Within HSE06 hybrid DFT, ZrNb3S6 [#182] is found to have a calculated smallest direct gap of 0.55 eV.
Within GW (G0W0@r²SCAN), tetragonal Bi4Ti3O12 is found to have a calculated smallest direct gap of 3.46 eV, a QP weight at the VBM of 0.73, a Z(CBM) of 0.82, a calculated band gap with SOC of 2.16 eV and a calculated lowest direct bandgap including spin-orbit interaction of 2.99 eV. When Bi4Ti3O12 (phase not stated) is measured, the band gap is 3.1 eV.
Tl3In(AsO4)2 [#12] was studied in HSE06 hybrid DFT, where its calculated smallest direct gap equals 3.76 eV, its calculated band gap with SOC equals 3.54 eV and its calculated lowest direct bandgap including spin-orbit interaction equals 3.61 eV.
Li2PaF7 [#15] was studied in r2SCAN meta-GGA, where its calculated smallest direct gap equals 4.70 eV and its calculated band gap with SOC equals 4.39 eV.
C13H9ClFNO [#9] was studied in HSE06 hybrid DFT, where its calculated smallest direct gap equals 4.70 eV and its calculated band gap with SOC equals 4.61 eV.
Within HSE06 hybrid DFT, SrHfF6 [Cmme] is found to have a calculated smallest direct gap of 9.64 eV, a calculated band gap with SOC of 9.60 eV and a calculated lowest direct bandgap including spin-orbit interaction of 9.60 eV.
Within HSE06 hybrid DFT, FePtInO6 [#102] is found to have a calculated smallest direct gap of 0.92 eV.
Within r2SCAN meta-GGA, AcPdIrO6 [P-31c] is found to have a calculated smallest direct gap of 0.56 eV.
InNbF6 [#166] was studied in HSE06 hybrid DFT, where its calculated smallest direct gap equals 3.87 eV and its calculated band gap with SOC equals 3.84 eV.
SrMoF6 [#12] was studied in HSE06 hybrid DFT, where its calculated smallest direct gap equals 2.30 eV.
Within HSE06 hybrid DFT, MnF3 [#55] is found to have a calculated smallest direct gap of 3.32 eV.
Within HSE06 hybrid DFT, TlEuCl3 [#63] is found to have a calculated smallest direct gap of 2.46 eV.